With HSE06, we obtain for a neutral W interstitial in W3MoS7Se (space group Pm) (24-atom cell) (remark: doubtful) a net spin magnetization integrated over the cell of 0.000 μB and a largest local magnetic moment (spin contribution) of 0.000 μB.
With r2SCAN+rVV10, we obtain for the point defect O_i× in hexagonal AlCrLa3S7 (space group No. 173) (24-atom cell) a net spin magnetization integrated over the cell of 8 μB and a largest local magnetic moment (spin contribution) of 3.512 μB.
With vdW-DF-C09, we obtain for the point defect Se_Bi (12-fold site) in tetragonal Bi2Ba5O2 (space group No. 123) (1 in 8) (remark: doubtful) a net spin magnetization integrated over the cell of 0.003 μB and a largest local magnetic moment (spin contribution) of 0.000 μB.
With r²SCAN, we obtain for the point defect C_P (next to 1 Al and 3 Ga) in trigonal Al2Ga2NP3 (space group No. 156) (16.7% C) (remark: doubtful) a net spin magnetization integrated over the cell of 0.129 μB and a largest local magnetic moment (spin contribution) of 0.037 μB.
With r2SCAN+D3(BJ)-ATM, we obtain for the point defect Ti_Sc (site 3 of 4) in monoclinic In3Sc5N8 (space group No. 10) (1 in 10) (remark: doubtful: the moment doesn't fit the electron count, so bands are partly filled on this k-mesh) a net spin magnetization integrated over the cell of 0.875 μB and a largest local magnetic moment (spin contribution) of 0.566 μB.
Calculations on a neutral H interstitial in Ra2MnF6 (space group P-3m1) (27-atom cell) with GGA-PBEsol yield a net spin magnetization integrated over the cell of 16 μB and a largest local magnetic moment (spin contribution) of 4.525 μB.
With GGA-PBEsol, we obtain for Ni substituting for Pt (next to 1 Mn and 11 Pt) in MnPt8 (space group I4/mmm) (1 in 24) (remark: doubtful) a net spin magnetization integrated over the cell of 13.49 μB.
Calculations on the point defect P_C (site 2 of 2) in monoclinic AgC2O2 (space group No. 14) (6.25% P) with r²SCAN yield a net spin magnetization integrated over the cell of 1 μB and a largest local magnetic moment (spin contribution) of 0.185 μB.
Calculations on the point defect Cd_Ga (site 3 of 3) in hexagonal Ga3InSe4 (space group No. 186) (1 in 18) with HSEsol (remark: doubtful) yield a net spin magnetization integrated over the cell of 0.997 μB.
With GGA-PBEsol, we obtain for the point defect Zr_Mg in wurtzite MgSe (space group No. 186) (1 in 36) (remark: doubtful: the moment doesn't fit the electron count, so bands are partly filled on this k-mesh) a net spin magnetization integrated over the cell of 1.75 μB and a largest local magnetic moment (spin contribution) of 0.946 μB.
With LDA, we obtain for the point defect Sb_Si in trigonal Al3MnSc3Si2 (space group No. 157) (1 in 6) (remark: not the ground state; doubtful) a net spin magnetization integrated over the cell of 4.058 μB.
Calculations on the point defect V_Be× (next to 2 S and 2 Se) in monoclinic Zn3Be2SSe4 (space group No. 8) (30-atom cell) with GGA-PBEsol (remark: doubtful) yield a net spin magnetization integrated over the cell of 0.280 μB and a largest local magnetic moment (spin contribution) of 0.050 μB.
With GGA-PBEsol, we obtain for the point defect V_Te× (8-fold site) in hexagonal MnK6Te4 (space group No. 186) (44-atom cell) a net spin magnetization integrated over the cell of 20 μB and a largest local magnetic moment (spin contribution) of 4.269 μB.
With HSE12, we obtain for the point defect Sc_Mo (site 3 of 3) in trigonal Mo3TiS7Te (space group No. 156) (1 in 9) a net spin magnetization integrated over the cell of 2.602 μB and a largest local magnetic moment (spin contribution) of 0.555 μB.
Calculations on the point defect Pt_Ti in L21 AlCo2Ti (1 in 8) with GGA-PBEsol (remark: doubtful: two programs disagree under PBEsol) yield a net spin magnetization integrated over the cell of 6.925 μB.
With r²SCAN, we obtain for a neutral Al vacancy (site 2 of 3) in W2MoAl3N6 (space group P3m1) (48-atom cell) (remark: doubtful) a net spin magnetization integrated over the cell of 1.868 μB.